B2 CoAl (Pm-3m) by M06-SX → calculated energy band gap 0.00 eV [measured: band gap 0 eV (metallic, no gap)]
Ti3Mo (Imma) by LDA (remark: doubtful: it includes the strain energy of another functional's geometry) → E − E(Immm) 62.90 meV/atom
Bi₂AuZr₆ (P-62m) by r2SCAN-L → mean atomic volume 23.2 A^3/atom
double perovskite Ba₂NaO₆I by LDA → VRH Poisson's ratio 0.242, longitudinal sound velocity vl (polycrystalline) 5.562 km/s, polycrystalline transverse sound velocity 3.244 km/s, elastic Debye temperature θD 444.5 K
Ti₄MgN₅ (Immm) by r2SCAN+SOC → near-Fermi-level density of states (DOS, window half-width ≈ 0.2 eV) 0.314 states/eV per atom
Pd₂FeMn (I4/mmm) by SevenNet-l3i5 (machine-learned potential) (remark: not the ground state) → formation energy -0.13 eV/atom
SnNiCu₂O₄ (P2/m), spin spiral, turn angle 90° by HSEsol → max. atomic spin moment ms 1.692 Bohr magnetons, magnetic energy difference E − E(FM start) -1.083 meV per Ni atom
In₂B₂As₃P (Fmm2) by PET-OMat-S (machine-learned potential) → mean atomic volume 20.1 A^3/atom
tristrontium aluminate (I4/mmm), (100) in-plane biaxial strain of +1.2% by MS0 → hole effective mass mh* harmonically averaged over directions 1.098 m₀
Hg₂ZnMgTe₄ (I-42m), (001) in-plane biaxial strain of +1% by TPSSh → calculated min. direct gap 1.043 eV
InSbF₆ (R-3) by mBEEF → formation energy -2.41 eV/atom
Sn₄Cu₂Ag (R-3m) by PET-OMat-S (machine-learned potential) → lowest zone-centre optic mode frequency (negative when imaginary) 47.80 cm^-1
carbon ditelluride (Pbcn), P = 1 GPa by r2SCAN+D3(BJ) (remark: without LO-TO splitting) → highest Γ-point phonon frequency 1128 cm^-1
Ni₂RhCr (F222), (001) in-plane biaxial strain of +2.4% by mBEEF → near-Fermi-level density of states (DOS, window half-width ≈ 0.4 eV) 0.996 states/eV per atom, spin polarization around the Fermi energy -19.20 %, max. atomic spin moment ms 3.029 Bohr magnetons
SnCrS₂ (R-3m), spin spiral, turn angle 120° by HSE06 → magnetization M 0.00 Bohr magnetons per atom
W₄HfSi₃C₈ (P3m1) by PET-MAD-S 1.6 (machine-learned potential) → formation energy 0.23 eV/atom
ZrGe₄SiN₈ (I-4) by r²SCAN (remark: doubtful) → hole effective mass mh* harmonically averaged over directions 2.740 m₀
B₃NP₂ (P3m1) by PBEsol → lowest zone-centre optic mode frequency (negative when imaginary) 199.0 cm^-1
PdCaCl₄ (I4/mcm) by AM05 → hole effective mass mh* harmonically averaged over directions 1.981 m₀
NiVGe (P4/nmm) by r²SCAN → formation energy -0.30 eV/atom
PtTiSr₂O₆ (Fm-3m) by HSE06 (remark: doubtful: it includes the strain energy of another functional's geometry) → formation energy -2.45 eV/atom
SnAl₂MgO₆ (P-3m1), P = 3 GPa by rev-vdW-DF2 → mean atomic volume 10.9 A^3/atom
NbTiSe₂Te₂ (P3m1) by rVV10 → formation energy -0.71 eV/atom
BaTaNO2 (Imma) by HSE06 → mean atomic volume 13.7 A^3/atom